Computed values

Compound	Symmetry	Method	Elastic stiffness constant C44 [GPa]	Elastic stiffness constant C55 [GPa]	Elastic stiffness constant C66 [GPa]	Elastic stiffness constant C15 [GPa]	Elastic stiffness constant C25 [GPa]	Elastic stiffness constant C35 [GPa]
YSiF7	P21, #4	DFT-r2SCAN	41.3	41.3	88.8	11.5	15.7	-5.5